DFT (PBEsol) predicts that SrLi2Se2 (space group #141) has an energy of formation of -1.41 eV per atom.

PET-OMAD-S (machine-learned potential) predicts that Ga5Sn3 (space group #123) has an elastic constant C44 of 12.59 GPa, a Poisson's ratio (Hill average) of 0.444, a longitudinal speed of sound in a polycrystal of 2.968 km/s, a transverse speed of sound in a polycrystal of 0.941 km/s and an elastic Debye temperature of 115.5 K.

rVV10 predicts that MnF6 (space group #148) has a computed band gap of 0.00 eV.

r2SCAN meta-GGA predicts that Ta3Nb4Ir6 (space group #166) has an energy of formation of -0.59 eV per atom.

DFT (PBEsol) predicts that Ca4AgSnN2 (space group #38) (+1.2% uniaxial strain along [001]) has a density of states within about 0.2 eV of the Fermi level of 0.298 states/eV per atom, an energy relative to the unstrained cell of 0.566 meV/atom and a uniaxial stress, positive in tension of 0.753 GPa.

DFT (PBEsol) gives rock-salt KBr (space group #225) (+1.5% uniaxial strain along [111]) a lowest optical phonon at the zone centre (negative if imaginary) of 110.6 cm⁻¹, a mean electronic relative permittivity of 2.610, a long-wavelength refractive index (mean over directions) of 1.615 and a birefringence (extraordinary less ordinary index) of 0.002. As measured, unstrained KBr (Fm-3m) has an electronic permittivity of 2.34 and a refractive index of 1.52 (mid-IR optics).

SevenNet-l3i5 (machine-learned potential) gives Al5Ga2P6As (space group #160) an energy of formation of -0.56 eV per atom.

N12 predicts that PbGeAs2 (space group #43) (remark: doubtful: it relaxed to a cell whose proportions differ from the given one's by over 8%) has an energy of formation of 0.07 eV per atom.

CHGNet 0.3.0 (machine-learned potential) gives SrPbH2O2ClBr (space group #156) (-0.8% uniaxial strain along [11-20]) an energy relative to the unstrained cell of 0.083 meV/atom and a uniaxial stress, positive in tension of -0.174 GPa.

DFT-LDA gives TeOCl4 (space group #87) (on the lattice of WOCl4) a computed band gap of 0.74 eV.

DFT (PBEsol) gives La3Ga5SnO14 (space group #150) (-3% biaxial strain in the (0001) plane, other dimensions held) an energy relative to the unstrained cell of 23.76 meV/atom and a mean in-plane stress, positive in tension of -9.892 GPa.

DFT (PBEsol) predicts that AgTi7 (space group #225) has an energy of formation of 0.08 eV per atom.